Simulation summary

According to r²SCAN with HSE06 band edges, interstitial arsenic (As_i) in HfZrO4 (#2) (alloy with ordered site occupancies) (remark: a lower state may be missing; an unsure finite-size correction; the host's gap may be too narrow) has an ε(5+/3+) − Ev of 1.18 eV and an Ec − ε(5+/3+) of 4.20 eV. At the hybrid DFT (HSE06) level, substitutional Sn on the Bi site in freestanding BiOCl monolayer (remark: such values missed their lab check) shows an ε(1+/1-) − Ev of 2.18 eV, an Ec − ε(1+/1-) of 1.59 eV and a (+1/-1) transition level referenced to vacuum of -6.00 eV.